DFT results

r2SCAN meta-GGA predicts that the (0 1 0) wurtzite-kesterite ZnCu$_{2}$GeS$_{4}$ surface has a VBM depth below vacuum of 5.18 eV.
r2SCAN meta-GGA predicts that the (1 1 0) Ge surface (space group I$\bar{4}$2d, #122) has a VBM depth below vacuum of 4.59 eV. In the lab, Ge (phase not stated) shows an ionisation energy of 4.8 eV (photothreshold).
r2SCAN+rVV10 predicts that the (001) surface of C21N (space group P-1) has a VBM depth below vacuum of 3.77 eV.
r2SCAN+rVV10 gives the (101) surface of HgBeTe2 (space group P42/m) a VBM depth below vacuum of 5.65 eV.
r2SCAN+rVV10 gives the (2 0 $\bar{1}$) Mg$_{9}$Sb$_{4}$As$_{2}$ surface (space group C2/m, #12) a VBM depth below vacuum of 3.83 eV.
r2SCAN meta-GGA predicts that the (10$\bar{1}$0) Al$_{4}$Be$_{15}$O$_{21}$ surface (space group P31m, #157) has a VBM depth below vacuum of 7.02 eV.
r2SCAN meta-GGA gives the (11-1) surface of LiAlH4 (space group P21/c) a VBM depth below vacuum of 6.30 eV.
r2SCAN+rVV10 gives the (110) surface of LiGaO2 (space group I-42d) a VBM depth below vacuum of 6.53 eV.
r2SCAN+rVV10 predicts that the (1 1 0) cubic BAs surface has a VBM depth below vacuum of 5.30 eV.
r2SCAN meta-GGA predicts that the (1 0 0) GeSe$_{2}$S surface (space group P2$_{1}$/c, #14) has a VBM depth below vacuum of 5.95 eV.
r2SCAN+rVV10 gives the (0 1 0) AuMgAs surface (space group Pnma, #62) a VBM depth below vacuum of 4.71 eV.
r2SCAN+rVV10 predicts that the (0 1 0) AlCdSbSe surface (space group Pca2$_{1}$, #29) has a VBM depth below vacuum of 5.14 eV.
r2SCAN meta-GGA predicts that the (0 1 0) LiSbSe$_{2}$ surface (space group Cm, #8) has a VBM depth below vacuum of 4.92 eV.
r2SCAN meta-GGA gives the (1 0 0) Mn$_{5}$O$_{8}$ surface (space group C2/m, #12) a VBM depth below vacuum of 4.36 eV.
r2SCAN meta-GGA predicts that the (01-12) surface of La2O3 (space group R-3c) has a VBM depth below vacuum of 3.97 eV.
r2SCAN meta-GGA predicts that the (1 1 $\bar{1}$) CrScO$_{2}$ surface (space group P2/c, #13) has a VBM depth below vacuum of 3.59 eV.